Relaxed structures from a DFT study of the reaction RhCl3* → RhCl2* + Cl* on Al/Rh-terminated RhAl(110) precovered with 5.9 Cl per nm²

They can include metastable forms and reference structures, such as a clean host or a free molecule. Learned potentials proposed many of the starting structures, and made any amorphous part.

A slab (Al32Cl6Rh32), relaxed in rev-vdW-DF2 with the first 32 atoms held:
70
Lattice="10.3569 0 0 -3.4523 9.7646 0 0 0 22.5" pbc="T T F"
Rh 0.863 1.221 6
Al 3.452 1.221 6
Rh 6.042 1.221 6
Al 8.631 1.221 6
Al 0 3.662 6
Rh 2.589 3.662 6
Al 5.178 3.662 6
Rh 7.768 3.662 6
Rh -0.863 6.103 6
Al 1.726 6.103 6
Rh 4.315 6.103 6
Al 6.905 6.103 6
Al -1.726 8.544 6
Rh 0.863 8.544 6
Al 3.452 8.544 6
Rh 6.042 8.544 6
Al 0 0 8.114
Rh 2.589 0 8.114
Al 5.178 0 8.114
Rh 7.768 0 8.114
Rh -0.863 2.441 8.114
Al 1.726 2.441 8.114
Rh 4.315 2.441 8.114
Al 6.905 2.441 8.114
Al -1.726 4.882 8.114
Rh 0.863 4.882 8.114
Al 3.452 4.882 8.114
Rh 6.042 4.882 8.114
Rh -2.589 7.324 8.114
Al 0 7.324 8.114
Rh 2.589 7.324 8.114
Al 5.179 7.324 8.114
Rh 0.863 1.221 10.187
Al 3.462 1.232 10.237
Rh 6.042 1.221 10.205
Al 8.621 1.209 10.236
Al 0.007 3.646 10.246
Rh 7.785 3.647 10.229
Rh 2.593 3.67 10.199
Al 5.186 3.68 10.234
Rh -0.863 6.103 10.204
Al 1.718 6.104 10.202
Rh 4.315 6.103 10.199
Al 6.913 6.102 10.202
Al 3.445 8.527 10.234
Rh 6.038 8.537 10.199
Al -1.733 8.56 10.246
Rh 0.846 8.56 10.229
Rh 4.399 2.457 12.227
Rh 0.924 4.874 12.218
Rh 6.066 4.95 12.201
Rh 2.564 7.255 12.201
Rh 7.707 7.333 12.218
Rh 4.231 9.75 12.227
Rh 2.547 0.118 12.282
Rh -0.821 2.324 12.282
Al 1.708 2.491 12.377
Al -1.637 4.829 12.361
Al -0.09 7.378 12.361
Al -3.435 9.715 12.377
Al 6.897 2.443 12.476
Al 3.485 4.883 12.476
Al 5.146 7.324 12.476
Al 1.734 9.764 12.476
Cl 7.732 5.752 14.245
Cl 0.9 6.455 14.245
Cl 3.921 0.004 14.408
Cl 8.161 2.439 14.407
Cl 3.856 3.729 14.43
Cl 4.785 8.484 14.429
